Calculated properties

When a single Pt adatom on Mo(110) is calculated with r²SCAN+rVV10, the distance to the nearest Mo atom (at the easiest hop's saddle) is 2.46 Å, the height above the clean surface's outermost atom (at the easiest hop's saddle) is 1.97 Å, the Bader charge (at the easiest hop's saddle) is -0.79 e and the magnitude of its Hirshfeld spin moment (at the easiest hop's saddle) is 0.00 μB.